clean (111) surface of copper, surface Cu atom (bonded to 9 Cu, and to O of the adsorbate; 0.1 Å above the adsorbate-free surface's top heavy atom) beside intact adsorbed HCOOH, surface coverage 1.14 nm⁻²
functional: r2SCAN+rVV10
shortest Cu–Cu bond length: 2.53 Å
d$_{max}$(Cu–Cu): 2.58 Å
length of the Cu-O bond to the adsorbed species: 2.10 Å